| formula | symmetry | case | method | remark | result |
|---|---|---|---|---|---|
| HgZn5Te6 | P-4m2 | neutral Zn vacancy (site 2 of 3), 24-atom cell | r²SCAN+D3(BJ)-ATM | doubtful: the moment doesn't fit the electron count, so bands are partly filled on this k-mesh | total spin moment m_s of the cell 0.719 μB; largest local spin magnetic moment μ_spin 0.135 μB |
| tetragonal zircon bismuth vanadate | I41/amd, #141 | Re_Bi, 1 of 6 replaced | mBEEF | - | total spin moment m_s of the cell 2 μB; largest local spin magnetic moment μ_spin 1.720 μB |
| AgCoF4 | Cmmm, #65 | Ir_Co, 1 of 4 replaced | r²SCANh | not the ground state | total spin moment m_s of the cell 12 μB; largest local spin magnetic moment μ_spin 3.229 μB |
| Ba3SnO | Imma, #74 | neutral V_O, 30 atoms/cell | MS-B86bl | doubtful: the moment doesn't fit the electron count, so bands are partly filled on this k-mesh | total spin moment m_s of the cell 1.108 μB; largest local spin magnetic moment μ_spin 0.027 μB |
| SrSiO3 | Pm-3m | Ir substituting for Si, 12.5% Ir | TASK | - | total spin moment m_s of the cell 0.989 μB; largest local spin magnetic moment μ_spin 0.529 μB |
| Mg3WN4 | Pmn21, #31 | vanadium at the tungsten position, 1 of 4 replaced | DFT-r2SCAN | - | total spin moment m_s of the cell 1 μB; largest local spin magnetic moment μ_spin 0.243 μB |
| MgZn3Si2O8 | C2 | neutral Zn vacancy (site 2 of 2), 28-atom cell | DFT-r2SCAN | - | total spin moment m_s of the cell 2 μB; largest local spin magnetic moment μ_spin 0.293 μB |
| BiGaO3 | P21/c, #14 | Zn_Ga, 1 of 8 replaced | r²SCAN+D3(BJ) | - | total spin moment m_s of the cell 1 μB; largest local spin magnetic moment μ_spin 0.202 μB |
| SnGeSi6 | Pmm2, #25 | neutral V_Sn, 32 atoms/cell | optB86b-vdW | doubtful | total spin moment m_s of the cell 0.002 μB |
| Cs2CdI4 | P21/m | Al substituting for Cd, 1 in 4 | r²SCAN+D4 | - | total spin moment m_s of the cell 1 μB; largest local spin magnetic moment μ_spin 0.339 μB |
| YBiO2F2 | P-4m2, #115 | neutral V_Bi, 24 atoms/cell | vdW-DF2 | - | total spin moment m_s of the cell 1 μB; largest local spin magnetic moment μ_spin 0.083 μB |
| TaMoSe2Te2 | P3m1 | As substituting for Te (site 1 of 4), 1 in 12 | HISS | doubtful | total spin moment m_s of the cell 6.517 μB; largest local spin magnetic moment μ_spin 0.631 μB |
| Sr3CaO4 | Pm-3m, #221 | N_O (next to 6 Sr), 1 of 16 replaced | r²SCAN+D4 | - | total spin moment m_s of the cell 1 μB; largest local spin magnetic moment μ_spin 0.805 μB |
| CuFeBr2I2 | C2, #5 | neutral V_I, 30 atoms/cell | DFT-r2SCAN | not the ground state | total spin moment m_s of the cell 24 μB; largest local spin magnetic moment μ_spin 3.690 μB |
| Mg2InAl3O8 | C2/m, #12 | neutral V_Al (4-fold site), 28 atoms/cell | LAK | - | total spin moment m_s of the cell 3 μB; largest local spin magnetic moment μ_spin 0.725 μB |
| Na2MnGeO4 | Pc | neutral Mn vacancy, 32-atom cell | DFT-r2SCAN | - | total spin moment m_s of the cell 13 μB; largest local spin magnetic moment μ_spin 4.173 μB |
| VMn3Te8 | - | Ga substituting for Mn in a sheet, 1 in 9 | DFT-HSE06 | doubtful | total spin moment m_s of the cell 28.36 μB |
| RbEuS2O8 | C2/c, #15 | N_O (site 2 of 4), 1 of 32 replaced | DFT-PBEsol | doubtful | total spin moment m_s of the cell 26.19 μB; largest local spin magnetic moment μ_spin 6.172 μB |
| CoAl2S4 | I41/amd | Hg substituting for Al, 1 in 8 | PBEsol+SOC | not the ground state; doubtful: the moment doesn't fit the electron count, so bands are partly filled on this k-mesh | total spin moment m_s of the cell 11.4 μB; largest local spin magnetic moment μ_spin 2.184 μB; magnitude of the largest atomic orbital magnetic moment 0.173 μB |
| CaNi2P2O8 | R-3, #148 | Ba_Ca, 1 of 4 replaced | DFT-r2SCAN | - | total spin moment m_s of the cell 0.000 μB; largest local spin magnetic moment μ_spin 1.699 μB |
| zinc telluride | P6422, #181 | Ta_Zn, 1 of 12 replaced | DFT (LDA) | doubtful: the moment doesn't fit the electron count, so bands are partly filled on this k-mesh | total spin moment m_s of the cell 0.670 μB; largest local spin magnetic moment μ_spin 0.376 μB |
| Rb2SeCl6 | Fm-3m, #225 | neutral Rb_i, 36 atoms/cell | r²SCAN+rVV10 | - | total spin moment m_s of the cell 1 μB; largest local spin magnetic moment μ_spin 0.414 μB |
| CrAl7 | Fm-3m, #225 | neutral V_Al (next to 10 Al and 2 Cr), 32 atoms/cell | mBEEF | doubtful | total spin moment m_s of the cell 14.76 μB |
| LaFBrI | R3m | S substituting for I, 1 in 7 | optB88-vdW | - | total spin moment m_s of the cell 1 μB; largest local spin magnetic moment μ_spin 0.635 μB |